Calculated properties

GGA-PBEsol predicts that the band of the symmetric Si-Cl stretch of Cl bonded to Si (mixed with the skeletal bend at Si bonded to C, two Cl and O; one mode per cell) at the reacting site before the step O-H* + O-Si(nPr)Cl2* → (O)2Si(nPr)Cl* + HCl (earlier: Si(nPr)Cl3 binds at O-H and loses Cl as HCl) on a-SiO2 surface at a coverage of 4.1 OH/nm² (1.5 nm² cell) (remark: not checked against measurements; one small patch, and a learned potential made the glass; less sure, as it couples to atoms that were held) has an infrared intensity (per cell, field normal to the surface) of 30 km/mol.
HISS gives a silicon–vacancy defect pair (SiGa–VGa) in gallium nitride (GaN) (net spin 1 μB at charge -1 and 0 μB at charge -2) (remark: such barriers missed their lab check, and real ones can be far lower) a classical capture barrier from the configuration-coordinate curves (electron capture at charge -1) of 0.33 eV, a Marcus capture barrier (electron capture at charge -1) of 0.36 eV and a Marcus capture barrier (hole capture at charge -2) of 0.87 eV.
CCSD(T)//ωB97X-D3(BJ) predicts that the gas-phase dissociative ionization e⁻ + Mg(SiMe3)Cl → Mg(SiMe3)⁺ + Cl + 2 e⁻ (remark: not checked against measurements) has a thermochemical threshold energy at 0 K of 10.69 eV.
r2SCAN+rVV10 gives the reaction WF5* → WF4* + F* (further dissociation; following WF6 → WF5* + F*; the grafted W is bonded to two O of the surface) on bare m-HfO2(-111) (1.31 nm² cell) (remark: the saddle may be that of another motion) a Bader charge of the reacting O atom at the transition state of -1.35 e, a Bader charge of the reacting W atom at the transition state of 3.24 e and a Bader charge of the reacting F atom at the transition state of -0.71 e.
rev-vdW-DF2 predicts that Si2H6 on CO-covered, Si-terminated NiSi2(111) (CO coverage 7.8 nm⁻²) (1.15 nm² cell) (remark: the surface itself rearranges; the layer rearranges into a lower form than its reference; the layer has a lower arrangement that the search missed; the layer is metastable) has a net Bader charge on the adsorbate of 0.04 e, a work function change on adsorption of -0.20 eV and a highest harmonic wavenumber of the adsorbate of 2183 cm-1.
r2SCAN+rVV10 gives aluminum- and niobium-codoped HfO2, space group Pbcn (No. 60), cation-site fractions 6.25% Al and 6.25% Nb (clamped to the polar phase's (001) plane at -2% biaxial strain, in its own lowest orientation, one quasi-random Hf28Al2Nb2O64 cell) a mean Bader charge of Al of 2.60 e, a mean Bader charge of Hf of 2.73 e, a mean Bader charge of Nb of 2.90 e and a mean Bader charge of O of -1.37 e.
r2SCAN+rVV10 gives a freestanding (111)-oriented monoclinic Hf0.5Zr0.5O2 (P21/c) thin film with a thickness of 6 cation layers (Hf and Zr in alternate planes, bare, doped with 1 Ti for Hf per 49 Å² cell, dopants in the outermost cation layer) (remark: not checked against measurements; the k-mesh can miss a band edge) an ionisation energy (face near the dopants) of 7.42 eV, an ionisation energy (far face) of 7.18 eV, an electron affinity (face near the dopants) of 3.69 eV, an electron affinity (far face) of 3.45 eV and a calculated band gap (counting any surface states) of 3.73 eV.
ωB97M-V//ωB97X-D3(BJ) predicts that the gas-phase dissociation WCl5(NHtBu)⁻ → WCl4(NHtBu)⁻ + Cl (remark: not checked against measurements; far from the other functionals) has a dissociation energy at 0 K of 2.64 eV.
RPBE on rescaled rev-vdW-DF2 geometries predicts that substitutional Pd on a top-layer Si site of the Mo/Si-terminated tetragonal MoSi2(110) surface (remark: the same calculation in rev-vdW-DF2 missed its lab check on pure metals) has a substitution energy (Pd taken from solid Pd, Si returned to solid Si) of -0.36 eV and a segregation energy (from the like site 4.5 Å deep, negative if this site is favored) of -2.63 eV.
r2SCAN on HSE06 geometries gives a nitrogen–vacancy defect pair (NO–VIn) in bixbyite indium oxide in Ia-3 (charge 0, spin 1, on the In site with 6 O at a mean 2.19 Å, about C1 symmetry, nucleus: In with 6 O at 2.12 to 2.22 Å, 4.91 Å from the atom with the most spin) a quadrupole coupling eQVzz/h of ¹¹⁵In of -103 MHz and a net spin on the atom (in its Voronoi cell) of 0.002 electrons.
HSE predicts that V_O–H complex near the a-HfO2/a-InGaZnO4 interface (2.0 Å into the amorphous InGaZnO4 from interface 2) (remark: one site in one model; the passivant doesn't stay bonded at the defect; its depth differs with its charge) has a net spin moment (charge state +2) of 1 μB, a length of the H atom's shortest bond, to O (charge state +2) of 0.987 Å, an intrinsic atomic orbital (IAO) charge of the H atom (charge state +2) of 0.38 e and a largest Hirshfeld spin of one atom, on In (charge state +2) of 0.35 μB.
rev-vdW-DF2 gives cleavage of hydrogen from surface-bound CH3OH, with CH2OH and H both staying adsorbed, on Ni2Al3(10-11) terminated by aluminum a C-H distance in the transition state (breaking bond) of 1.51 Å, a magnitude of the transition state's imaginary frequency (rigid slab) of 1308 cm-1, a net Bader charge on the adsorbate in the transition state of -0.95 e and a zero-point correction to the forward barrier of -0.20 eV.
HSE gives N on O's site in cubic Y2O3 in Ia-3 (net spin 1 μB at charge 0 and 0 μB at charge -1) a transition level above valence band (0/-1) of 2.44 eV and a transition level below conduction band (0/-1) of 3.22 eV.
HSE06-D3(BJ)//r2SCAN+rVV10 gives the reaction As(CH3)3(g) → As(CH3)2* + CH3* (dissociative adsorption; As(CH3)2 goes to the P atom and CH3 to the Ga atom) at two bonded surface atoms (bare Ga and bare P) on clean GaP(110) (1.25 nm² cell) (remark: r2SCAN+rVV10 missed its lab check on barriers; a higher saddle may lie on the way) an activation barrier (from the adsorbed state) of 2.68 eV, a transition-state energy (relative to the separated reactants) of 1.19 eV and a reverse barrier of 2.69 eV.
HISS predicts that gold substituting for aluminum (AuAl) in α-alumina in R-3c (net spin 2 μB at charge 0 and 1 μB at charge -1) (remark: such values missed their lab check) has a vertical emission energy if radiative (electron capture at charge 0) of 3.68 eV, a vertical photoionization energy (electron release from charge -1) of 6.72 eV, a vertical emission energy if radiative (hole capture at charge -1) of 2.73 eV and a vertical photoionization energy (hole release from charge 0) of 5.77 eV.
RPBE//rev-vdW-DF2 gives the reaction MoCp(CO)2(NO)* → Mo(cyclo[CCHCHCHCH])(CO)2(NO)* + H* on Mo(110) precovered with 11.4 O per nm² (1.75 nm² cell) (remark: the layer has a lower arrangement that the search missed; the layer rearranges into a higher form than its reference, and a lower one may exist) an energy of the transition state relative to the gas-phase reactant of 1.19 eV and an energy of the transition state less that on the clean surface, both relative to the gas of 2.39 eV.
r2SCAN with HSE06 band edges predicts that the cobalt interstitial (Co_{i}) in PZT 50/50 (Pb2ZrTiO6) in R3m (remark: a lower state may be missing; such peaks were too low in GaN) has an emission peak if radiative (hole capture at charge +1) of 1.17 eV.
HSE predicts that interstitial O near the interface of HfO2 on Ge(001) (0.5 Å into the Ge from interface 1, the upper (001) face of Ge against HfO2, bonded to 2 Ge at charge +2, bonded to 1 Ge + 1 Hf at charge -2) (remark: one site in one model; a metastable level; the defect moves or rebonds away from this site; its depth differs with its charge; this method missed its lab check) has a vertical level above valence band of Ge (charge -1 to -2) of 0.55 eV, a relaxation energy after the vertical transition (charge -1 to -2) of 0.30 eV and a mass-weighted displacement ΔQ between the charge states (-1/-2) of 3.9 amu^½ Å.
r²SCAN gives an In atom (bonded to 5 O at 2.11 to 2.17 Å) in amorphous In-Zn oxide (In:Zn = 1:2) (defect-free, quenched sample 3) (remark: such values missed their lab check, which had only other elements; a learned potential made the glass) a quadrupole coupling C_Q of ¹¹⁵In of 213 MHz and a field-gradient asymmetry η of 0.52.
HSE06 on r2SCAN+rVV10 geometries gives polar orthorhombic (Pca21) HfO2 with Be on 3.12% of the cation sites and compensating vacancies on 1.56% of the O sites (clamped to the polar phase's (111) plane at +2% biaxial strain, in its own lowest orientation, one quasi-random Hf31BeO63 cell) (remark: not checked against measurements) an energy relative to the polar Pca21 film of 0.0 meV per formula unit.
DD-PBE0 on HSE06 geometries gives an oxygen–yttrium defect pair (ON–YAl) in aluminum nitride (AlN) (charge 0, spin 1/2, about C1 symmetry, nucleus: Y with 4 N at 2.14 to 2.92 Å and 1 O at 2.22 Å, part of the defect, 2.99 Å from the atom with the most spin) (remark: this charge is never the stable one) a net spin on the atom (in its Voronoi cell) of 0.229 electrons.
r2SCAN+rVV10 predicts that the reaction N-AlMeCl* + N2H4 → N-AlCl(NHNH2)* + CH4 (co-reactant's ligand exchange; following N-H* + AlMe2Cl → N-AlMeCl* + CH4; the grafted Al is bonded to one N and two NH2 of the surface) on β-Si3N4(0001) terminated with 6.0 NH2 and 6.0 NH groups per nm² (1.50 nm² cell) has a length of the new Al-N bond in the product of 1.84 Å.
harmonic transition-state theory on r2SCAN+rVV10//rev-vdW-DF2 gives the reaction Al(CH3CH(CH2)CH3)3* + ZrCp2Cl2* → Al(CH3CH(CH2)CH3)3Cl* + ZrCp2Cl* on Al-terminated D023-ZrAl3(110) (remark: the same calculation in rev-vdW-DF2 missed its lab check on barriers; a reactant or product has no intact minimum) a log10 of the backward rate constant in s⁻¹ (300 °C, per site at unit coverages) of -5.4.
r²SCAN gives interstitial Co in amorphous Ta3N5 (charge +1, mean over cells' lowest sites) (remark: a learned potential made the glass) a Bader charge of Co of 0.88 e and a net spin moment of 2 μB.